DFT results

SnAt2, two-dimensional crystal / HISS / IP 6.16 eV
monoclinic Ba2ZnAsSb (P2_1/m, No. 11), (0 1 0)-oriented surface, thickness t = 11.5 Å / DFT (r2SCAN) / IP 3.65 eV
BeZn2SeTe2 (P3m1), (11-20) surface, 8.2 Å film / hybrid DFT (HSE06) / IP 6.00 eV
trigonal HgSnSe (P3m1, No. 156), (11-20)-oriented surface, thickness t = 4.1 Å / DFT (PBEsol) / IP 4.70 eV
tetragonal Tl2MnSnTe4 (I-42m, No. 121), (1 0 0)-oriented surface, thickness t = 12.6 Å / hybrid DFT (HSE06) (remark: not the ground state) / IP 5.73 eV
CdClI, Br substituting for Cl in a sheet, 1 in 12 / HISS / IP 7.45 eV
tetragonal Cs2Rb2OAt2 (I4/mmm, No. 139), (1 0 0)-oriented surface, thickness t = 11.3 Å / r2SCAN+D4 / IP 2.89 eV
orthorhombic lithium indium sulfide (Pna2_1, No. 33), (1 0 0)-oriented surface, thickness t = 10.3 Å / MVS / IP 6.34 eV
rhombohedral calcium metagermanate (R-3, No. 148), (11-20)-oriented surface, thickness t = 5.2 Å / DFT (r2SCAN) / IP 6.32 eV
tetragonal Cd2SeTe (I-42d, No. 122), (1 1 0)-oriented surface, thickness t = 6.7 Å / TASK / IP 5.65 eV
orthorhombic Rb2LiVS4 (Fddd, No. 70), (0 1 0)-oriented surface, thickness t = 16.3 Å / HISS / IP 5.98 eV
orthorhombic PbSn2S2Se (Cmc2_1, No. 36), (1 0 0)-oriented surface, thickness t = 11.3 Å / hybrid DFT (HSE06) / IP 4.68 eV
tetragonal HgZn2Te3 (I-4m2, No. 119), (1 0 0)-oriented surface, thickness t = 4.4 Å / DFT (r2SCAN) / IP 5.33 eV
Hf2PtSe3Te3, S incorporated on the Se sublattice (site 2 of 3) in a sheet, 1-in-9 replacement / DFT (PBEsol) (remark: doubtful) / IP 4.74 eV
monoclinic lanthanum orthotantalate, (0 0 1)-oriented surface, thickness t = 3.8 Å / DFT (PBEsol) / IP 5.97 eV
HgI2 (I41/amd), sheet, 1 layer / HISS / IP 7.38 eV